Crystal; Space group; System; Theory; Remark; Result
c-boron nitride; -; B_{N} defect, charge -1, spin 1/2, about C3v symmetry, nucleus: N with 4 B at 1.54 to 1.59 Å, 2.51 Å from the atom with the most spin, mean of 3 alike; HSE; -; Np↑ − Np↓ in the atom's PAW sphere 0.025 electrons
4H-carborundum; -; V_{Si}–Cl_{C}, at the h site of C and the k site of Si, spin moment 2 μB in charge state +1 and 1 μB in charge state 0; r²SCAN; the spin is unsure; "total mass-weighted distortion ΔQ (+1/0) 0.76 amu^½ Å; largest atomic displacement between the +1 and 0 charge states 0.05 Å"
NH2NH(ads) on F-precovered Ir(211) with an F areal density of 12.8 × 10^14 cm⁻²; -; surface cell area 1.09 nm²; r2SCAN+rVV10//rev-vdW-DF2; the same calculation in rev-vdW-DF2 missed its lab check on clean surfaces; "E_form using NH3 gas and H2 gas as references -0.08 eV; weakening of adsorption relative to the clean surface (positive if weaker) -0.07 eV"
crystalline InF3; R-3c; etch reaction InF3(s) + 2 NMe3(g) → InF3(NMe3)2(g); RPBE//r2SCAN+rVV10; only r2SCAN+rVV10 has a lab check's verdict; ΔE_overall per atom removed 0.05 eV